Calculations on a surface Hf atom (bonded to 6 O, and to O of the adsorbate; 1.6 Å below the adsorbate-free surface's top heavy atom) beside intact adsorbed SiMe3(OMe) on surface-hydroxylated m-HfO2(-111) (2.3 OH_t and 2.3 OH_br per nm²) (adsorbed at a surface density of 0.76 × 10¹⁴ per cm²) with HSE06 ΔSCF on r2SCAN+rVV10 geometries (remark: its lab check passed, but had no case like this; its calibration, in a metal, may not carry over; at best metastable, as a reacted form is lower; less sure for a transition metal in a compound) yield a Hf 4f7/2 binding energy (referenced to the vacuum level of the adsorbate-free surface, calibrated to one measured line) of 21.61 eV.